DFT results

formula  case  theory  remark  trap depth Ec − Et (2+/0) [eV]  trap level Et − Ev (2+/0) [eV]
holes self-trapped as a peroxide in the +2 charge state in amorphous indium gallium oxide (In:Ga atomic ratio 2:1)  within a few Å of an O site at EV, initially d(O–Ga) = 1.81 Å and d(O–In) = 2.08, 2.14 Å  r2SCAN  a learned potential made the glass; not checked against measurements, and a related check on crystals missed; one site in one model  0.97  0.41